Simulation summary

Re₃Tc [#221] | linear response in PBEsol | λep 0.95
In₅IrTh [#123] | linear response in PBEsol | λep 0.38
H₆PtRhSr₂ [#225] | linear response in PBEsol | λep 0.34
CdIn₃Sb₄ [#215] | linear response in PBEsol | λep 0.33